{"formula": "dititanium nitride (Ti2N)", "sg": "P42/mnm", "case": "Ga-on-N substitution", "xc": "r²SCAN", "remark": "not checked against measurements", "Ga impurity formation energy, referenced to bulk Ga and N2 [eV]": 6.77}
{"formula": "non-crystalline InGaZnO4 carrying 6.9 OH per nm² of surface", "case": "surface Zn atom (bonded to 4 O; 2.6 Å below the adsorbate-free surface's top heavy atom) beside the adsorbed product of the step O-BCl2* + H2O → O-BCl(OH)* + HCl (earlier: BCl3 binds at O-H and loses Cl as HCl), adsorbed at a surface density of 0.86 × 10¹⁴ per cm²", "xc": "r2SCAN ΔSCF on r2SCAN+rVV10 geometries", "remark": "its lab check passed, but had no case like this; one small patch, and a learned potential made the glass; the surface is metastable, as it has a lower form; the product may have lower forms", "Zn 2p3/2 relative binding energy (substrate line set to zero) [eV]": 0.22, "Zn 2p3/2 BE shift from the substrate line (initial-state part only) [eV]": 0.06, "Zn 2p3/2 core-level shift from the substrate line (final-state part only) [eV]": 0.16}
{"formula": "magnesium-doped BeO, hexagonal BN-like polymorph with planarity enforced, 50% cation-site doping", "case": "0 GPa, Be24Mg24O48 quasirandom supercell, single configuration", "xc": "DFT-LDA", "remark": "not checked against measurements", "ΔE relative to wurtzite [meV per formula unit]": 155.5}
{"formula": "transition state of the gas-phase ligand exchange Hf(N(CH3)2)3Cp + Si2H6 → HfH(N(CH3)2)2Cp + CH3N(CH3)SiH2SiH3", "case": "singlet PES", "xc": "ωB97X-D3(BJ)", "length of the developing silicon–nitrogen bond [angstrom]": 2.48, "Mayer bond order of the developing silicon–nitrogen bond": 0.18}
{"formula": "α-Al2O3", "sg": "R-3c", "case": "C on Al's site next to Hf on Al's site, charge +1, spin 1/2, about C3 symmetry, nucleus: C with 3 O at 1.39 Å, part of the defect and with the most spin", "xc": "PBEsol on HSE06 geometries", "remark": "this charge is never the stable one", "isotropic HFCC for ¹³C [MHz]": 450, "anisotropic ¹³C HFC A_aniso (A∥ = A_iso + 2A_aniso) [MHz]": 69.8, "N↑ − N↓ in the atom's Voronoi cell [electrons]": 0.628}
{"formula": "argutite (germanium dioxide)", "case": "Sb–vacancy complex (Sb_Ge–V_Ge), lowest-energy configuration for each charge state", "xc": "HSEsol", "remark": "not checked against measurements", "trap level E_t − E_v (-2/-3) [eV]": 1.71, "pressure coefficient of ε(-2/-3) − E_V [meV/GPa]": 9, "rate of change with pressure of E_C − E_T for the (-2/-3) level [meV/GPa]": 43}
{"formula": "the aqueous oxidation of the Si-H bond of Si(SiH3)3-H (a cluster model of silicon) by HO2⁻", "case": "2 further explicit waters, etchant at 1 mol/L, multistep oxidation", "xc": "ωB97M-V/SMD//B3LYP-D4", "remark": "this method missed its lab check; probably too high, as this functional overestimates saddles with a long O-O bond", "overall free-energy barrier ΔG‡ (25 °C, largest climb from the reactants or any earlier minimum) [kJ/mol]": 98.5, "log10 of the pseudo-first-order Eyring rate constant per bond in s⁻¹ at 25 °C and 1 mol/L etchant": -4.5, "Eyring log(k_2/M⁻¹ s⁻¹) per bond at 25 °C and infinite dilution": -4.5}
{"formula": "hydroxylated (101) face of α-cristobalite SiO2 with 4.9 OH nm⁻² present as single silanols", "case": "band of the C-C stretch of CH bonded to two C and Hf (the lower in wavenumber of 2 such; one mode per cell) at the reacting site before the step O-Hf(C5H5)(OH)2* + H2O → O-Hf(OH)3* + CpH (earlier: HfCp(NMe2)3 binds at O-H and loses NMe2 as HNMe2, then H2O replaces the grafted group's NMe2 with OH, releasing HNMe2 (twice)), cell covering 1.6 square nanometres", "xc": "GGA-PBEsol", "remark": "such values missed their lab check in r2SCAN+rVV10", "harmonic wavenumber [1/cm]": 1133}
{"formula": "amorphous InZnO_x (In/Zn = 1/3)", "case": "Zn atom (bonded to 4 O; 3.39 Å from the defect) at an O vacancy holding one H (charge -1; as H on metal; the missing O was bonded to 2 In and 2 Zn; nearest metals Zn at 1.9 Å, In at 1.9 Å, Zn at 2.1 Å, In at 2.4 Å and Zn at 2.7 Å)", "xc": "LAK on r2SCAN geometries", "remark": "such values missed their lab check; a learned potential made the glass; it may ionize in a larger cell; metals trap two of the electrons, and in HSE06 such forms are almost never as stable as charge +1", "C_Q(⁶⁷Zn) [MHz]": 21.1}
{"formula": "reaction SiH2Cl2* → SiH2Cl* + Cl* on Si-terminated PtSi(011) (axes b < a < c) precovered with 6.3 Cl per nm²", "case": "1.58 nm² of surface per periodic cell", "xc": "r2SCAN+rVV10//rev-vdW-DF2", "remark": "the same calculation in rev-vdW-DF2 missed its lab check on clean surfaces' barriers; the layer rearranges into a higher form than its reference, and a lower one may exist; the surface itself rearranges; the barrier may be too high, as the path starts above the reactants' lowest state", "reverse activation barrier from the separately adsorbed products [eV]": 1.63}
{"formula": "Ge vacancy near the Al2O3/Ge(001) interface", "case": "0.6 Å into the Ge from interface 1, the upper (001) face of Ge against Al2O3, at a site bonded to 2 Ge + 2 O, Fermi level at the VBM of Ge, against Ge", "xc": "HISS", "remark": "one site in one model; includes a wider rearrangement of the stack; the carrier is trapped on other atoms nearby; its rebonding leaves an atom further out short of a bond; not converged with the cell's size; not checked against measurements", "formation energy of the -1 charge state [eV]": 2.33}
{"formula": "bare (0001) surface of β-Si3N4", "case": "band of the antisymmetric deformation of CH3 bonded to Si (mixed with the umbrella of CH3 bonded to N; 5 modes per cell) at the reacting site after the step SiMe3(NMe2) → SiMe3* + NMe2*, cell covering 1.5 square nanometres", "xc": "r2SCAN+rVV10", "remark": "such values missed their lab check in r2SCAN+rVV10; the product may have lower forms", "intensity-weighted band centre (harmonic) [1/cm]": 1413, "ν̃_harm with H replaced by ²H [1/cm]": 1019}